Calculated properties

According to PBE0-D3(BJ), the gas-phase reaction RuBr3 → RuBr2 + Br has a Ru-Br internuclear distance to the outgoing ligand in the undissociated reactant of 2.340 Å, a total Wiberg-Mayer bond index to the leaving ligand of 0.89, a relaxed force constant of the bond that breaks of 218 N/m, a Bader charge of the leaving ligand in the reactant of -0.36 e and a non-ZPE-corrected dissociation energy to fragments in their unrelaxed geometries of 281 kJ/mol. According to PBE0-D3(BJ), the gas-phase reaction RuBr → Ru + Br (remark: spin-orbit coupling is treated only roughly) has a Ru-Br internuclear distance to the outgoing ligand in the undissociated reactant of 2.391 Å, a total Wiberg-Mayer bond index to the leaving ligand of 0.88, a relaxed force constant of the bond that breaks of 175 N/m, a Bader charge of the leaving ligand in the reactant of -0.51 e and a non-ZPE-corrected dissociation energy to fragments in their unrelaxed geometries of 313 kJ/mol.